First-principles data

BeSiO₃ (space group No. 72) | a search for other structures (r²SCAN, from learned potentials' guesses) | relative energy of the lowest competing CSP structure (this crystal = 0): -2 meV/atom
LuTlO₂ (space group No. 166) | a search for other structures (r²SCAN, from learned potentials' guesses) | relative energy of the lowest competing CSP structure (this crystal = 0): -55 meV/atom